Simulation summary

hexagonal CoCu₇ (P6̄m2)
functional: DFT-PBEsol
net magnetic moment μ: 0.14 μB/atom

IrAg2Ni (I4/mmm)
functional: OFR2
net magnetic moment μ: 0.26 μB/atom

tetragonal BiGd₂O₂ (I4/mmm), -1% biaxial strain in the (001) plane
functional: HSE12s
net magnetic moment μ: 2.81 μB/atom

orthorhombic NbO₈Ti₃ (Cmmm)
functional: DFT (LDA)
net magnetic moment μ: 0.05 μB/atom

tetragonal BaCrS₂ (P4/nmm), spins up-down-up-down
functional: DFT-PBEsol
net magnetic moment μ: 0.00 μB/atom

MnO₃Ti-II, -2.4% biaxial strain in the (0001) plane
functional: DFT-PBEsol
net magnetic moment μ: 0.00 μB/atom

tetragonal CrCu₂Ni₅ (I4/mmm)
functional: DFT-PBEsol
net magnetic moment μ: 0.15 μB/atom

cubic GeMn₃ (Pm3̄m), +1.5% shear strain between [001] and [110]
functional: mBEEF
net magnetic moment μ: 1.77 μB/atom
observed: unstrained GeMn3 (D0_22, I4/mmm): saturation moment per atom = 0.23 μB (298 K, composition Mn3.4Ge)

orthorhombic CuLa₂N₃ (Immm)
functional: DFT-PBEsol
net magnetic moment μ: 0.04 μB/atom

MnFe8Pt2Pd (Amm2)
functional: DFT-PBEsol
remark: not the ground state
net magnetic moment μ: 2.09 μB/atom

rhombohedral Ba₂Ga₂MnO₆ (R3̄m)
functional: DFT (LDA)
net magnetic moment μ: 0.27 μB/atom

orthorhombic Fe₇Ni (Cmmm)
functional: DFT-PBEsol
net magnetic moment μ: 1.99 μB/atom

monoclinic Cr₂MnO₈Ti (Cm)
functional: HSE03
net magnetic moment μ: 0.58 μB/atom

tetragonal Al₂CrGe (I4/mmm), at 15 GPa
functional: DFT-PBEsol
net magnetic moment μ: 0.00 μB/atom

L12 Fe₃Ga (Pm3̄m), +0.75% uniaxial strain along [111]
functional: HISS
remark: doubtful: the cells may be in different spin or electronic states, so their differences needn't come from the stated change
net magnetic moment μ: 2.03 μB/atom

LiFeO3 (R-3)
functional: DFT-PBEsol
net magnetic moment μ: 0.00 μB/atom